Compound, Theory, Remark, Result
Fe(110)/MoSe₂ monolayer junction, r2SCAN+rVV10 with HSE06 band edges, "this method failed a lab check: a barrier's change between two contacts, against spectra", electron barrier height 0.776 eV; hole barrier height 1.03 eV
FeRh(110) (Pm-3m)/SrBi₂O₄(100) (C2/m) stack, r2SCAN+rVV10, this method failed a lab check: work of separation, ideal work of separation 1.01 J m-2
Fm-3m Cu(111) on P-3m1 SnS2(0001), r2SCAN+rVV10 with HSE06 band edges, this method failed a lab check: a barrier's change between two metals on one substrate, electron barrier height 0.250 eV; hole barrier height 2.03 eV
MoSeTe/HfSSe vdW heterojunction, r2SCAN+rVV10 with HSE06 band edges, "unreliable, as it has next to no gap; this method failed a lab check: barrier for holes", valence band offset ΔEv (positive if lower in MoSeTe) -1.11 eV
P41212 Ti5Si4(100) on P21/c BaO2H2(011), r2SCAN+rVV10, this method failed a lab check: work of separation, ideal work of separation 1.83 J m-2
"β-Al₀.₇₅In₀.₅Ga₀.₇₅O₃/β-Ga₂O₃ heterojunction, (010) orientation, at the in-plane lattice constant of β-Al₀.₅Ga₁.₅O₃", a dielectric-dependent hybrid with spin–orbit coupling, this method failed a lab check: barrier for holes, valence band offset ΔEv (positive if lower in β-Ga₂O₃) 0.119 eV
Ru(10-10) (P6₃/mmc)/Mo₂N(100) (I4₁/amd) stack, r2SCAN+rVV10, -, ideal work of separation 4.39 J m-2; minimum interfacial distance 2.12 angstrom; contact potential difference Φ(Ru) − Φ(Mo₂N) 0.857 eV
Ta-terminated Ta₂N(10−11) with a Pb(001) overlayer, r2SCAN+rVV10, -, ideal work of separation 2.60 J m-2; adhesion energy Wad (capped at twice the metal's surface energy) 0.933 J m-2; wetting angle θ 0 °; interlayer distance at the interface 1.54 angstrom
NbC on BP(110), r2SCAN with HSE06 band edges, this method failed a lab check: a barrier's change between two contacts on one III–V crystal; this method failed a lab check: a barrier's change between two nitrides or other such compounds on Si or Ge, electron barrier height 1.38 eV; hole barrier height 0.570 eV
BaAg₅(0001) (P6/mmm)/Ni₃Sn₄(100) (C2/m) stack, r2SCAN+rVV10, -, minimum interfacial distance 2.47 angstrom
"GaSb/In₀.₃₁₂₅Al₀.₆₈₇₅As₀.₀₆₂₅Sb₀.₉₃₇₅ heterojunction, (001) orientation, at the in-plane lattice constant of In₀.₃₁₂₅Al₀.₆₈₇₅As₀.₀₆₂₅Sb₀.₉₃₇₅", HSE06 with spin–orbit coupling, -, conduction band offset ΔEc (positive if lower in GaSb) 0.624 eV; valence band offset ΔEv (positive if lower in In₀.₃₁₂₅Al₀.₆₈₇₅As₀.₀₆₂₅Sb₀.₉₃₇₅) 0.396 eV; theoretical band gap of GaSb 0.270 eV; theoretical band gap of In₀.₃₁₂₅Al₀.₆₈₇₅As₀.₀₆₂₅Sb₀.₉₃₇₅ 1.29 eV
Tb/AlAs(001), r²SCAN, -, specific interface energy γi -2.03 J m-2